Simulation summary

Within r²SCAN with HSE06 band edges, a niobium vacancy (V(Nb)) in stibiocolumbite (NbSbO4) (Δμ at the growth limit of lowest defect ΔHf) is found to have a formation energy (charge +3, Fermi level at VBM) of 3.83 eV and a formation energy (charge -5, Fermi level at VBM) of 13.48 eV.

Within r²SCAN with HSE06 band edges, silver on the hafnium site (Ag(Hf)) in monoclinic hafnia (No. 14) (Δμ at the growth limit of lowest defect ΔHf) is found to have a formation energy (charge -1, Fermi level at VBM) of 5.35 eV, a formation energy (charge -2, Fermi level at VBM) of 7.58 eV and a formation energy (charge -3, Fermi level at VBM) of 10.61 eV.

A vanadium-on-yttrium antisite in scheelite-type yttrium orthovanadate (Δμ at the growth limit of lowest defect ΔHf) was studied in r²SCAN with HSE06 band edges, where its formation energy (charge +2, Fermi level at VBM) equals -2.50 eV, its formation energy (charge +1, Fermi level at VBM) equals -0.58 eV, its formation energy (charge 0, Fermi level at VBM) equals 1.70 eV and its formation energy (charge -1, Fermi level at VBM) equals 4.84 eV.

Within r²SCAN with HSE06 band edges, In on Zn's site in ZnO (P63mc) (site 2b at 1/3 2/3 0.17, in the growth that favours it most) (remark: further charges may be stable) is found to have a formation energy (charge 0, Fermi level at VBM) of 0.46 eV.